* Ni2AlSb (P4mm), +1.5% biaxial strain in the (100) plane: DFT-PBE N(E) within ~0.2 eV of E_F 0.411 states/eV per atom, mean Fermi velocity ⟨v_F⟩ 4.904 10⁵ m/s, ⟨σ_∥⟩ (tension positive) 1.182 GPa